A Cl atom (bonded to 3 Ir of the surface) of reacted SOCl2 (split into ClOS (on Ir and O) and Cl (on Ir)) on Ir(111) slab with a p(2×2) array of O adatoms in threefold fcc positions (¼ monolayer) (coverage 0.98 × 10¹⁴ cm⁻²) was studied in RPBE ΔSCF on r2SCAN+rVV10 geometries (remark: other products may be lower), where its binding energy of the Cl 2p3/2 photoemission line (zero at the Fermi level, calibrated using one measured line) equals 198.49 eV. Within HSE06 ΔSCF on r2SCAN+rVV10 geometries, a Cl atom (bonded to Si; one of 3 alike) of intact adsorbed SiCl4 on clean β-Si3N4(10-10) surface (coverage 0.76 × 10¹⁴ cm⁻²) (remark: its lab check passed, but had no case like this; at best metastable, as a reacted form is lower) is found to have a Cl 2p3/2 binding energy (referenced to the vacuum level of the adsorbate-free surface, calibrated to one measured line) of 206.76 eV.